Calculated properties

Crystal, Symmetry, System, Method, Result
body-centered cubic Mo, -, -, RPBE, density of states within about 0.2 eV of the Fermi level 0.642 states/eV per atom; mean Fermi velocity 7.584 10⁵ m/s
trigonal Ge1 Ir2 Pd2 Si1, P3m1, same cell size and shape as Ir2Ni2GeSi, GGA-PBE, density of states within about 0.2 eV of the Fermi level 0.454 states/eV per atom